Calculated properties

Formula & Case & Method & Remark & Result \\
\hline
the transition state of the gas-phase abstraction TaF5 + CH3 → TaF4 + CH3F & doublet path & ωB97X-D3(BJ) & - & imaginary frequency magnitude 1074 1/cm; bond length d_Ta–C of the additional bond between the two reacting species 3.46 Å; Ta-C Mayer bond order (extra bond between the reactants) 0.32; sum of Hirshfeld charges on the atoms of the first reactant -0.21 e; summed atomic spin populations Σρ_spin of the reactant 1 fragment 0.59 \\
regular O atom near the interface of HfO2/SiO2 on Si(001) & 1.3 Å into the amorphous SiO2 from interface 4, the lower (001) face of Si against SiO2, total charge +1, reaction: H in a bond of the channel → H on the interface's O & r2SCAN + transition-state theory with a kT/h prefactor & one path at one site in one model; not checked against measurements & common logarithm of the forward rate coefficient in s⁻¹, with zero-point correction, at 125 °C -10.9; common logarithm of the forward rate coefficient in s⁻¹, with zero-point correction, at 400 °C -1.0; log10 of the ZPE-corrected reverse rate constant in s⁻¹ at 125 °C -5.0; log10 of the ZPE-corrected reverse rate constant in s⁻¹ at 400 °C 2.5 \\
amorphous HfO$_2$ with 6.7×10¹⁴ OH/cm² & reaction O-H* + Hf(NMe2)4 → O-Hf(NMe2)3* + HNMe2 (Hf(NMe2)4 = tetrakis(dimethylamido)hafnium) at a full inhibitor layer of methoxytrimethylsilane (bound by SiMe3(OMe) + H* → SiC3H9* + CH4O; 2.5 per nm²), 1.19 nm² cell, gas at 10 Pa & transition-state theory on rev-vdW-DF2//r2SCAN+rVV10 & not checked against measurements; a surface atom is drawn up, over an unknown barrier; one patch of a glass that a learned potential made; the top may be a constrained point on the way into the layer; with estimated vibrations & base-10 logarithm of the per-site net rate in s⁻¹ at 150 °C, assuming no competing reactions -16.3; base-10 logarithm of the per-site net rate in s⁻¹ at 250 °C, assuming no competing reactions -14.2; base-10 logarithm of the per-site net rate in s⁻¹ at 350 °C, assuming no competing reactions -12.8 \\
Cd substituting for Sn in free-standing monolayer 1T-SnS$_2$ & - & r2SCAN+rVV10 & such values missed their lab check & (0/+) level relative to the valence band maximum 0.45 eV; (0/+) level's depth below the conduction band minimum 1.51 eV; defect level ε(+1/0) with respect to the vacuum level -6.67 eV; (2-/0) level relative to the valence band maximum 1.38 eV; (2-/0) level's depth below the conduction band minimum 0.57 eV; defect level ε(0/-2) with respect to the vacuum level -5.73 eV \\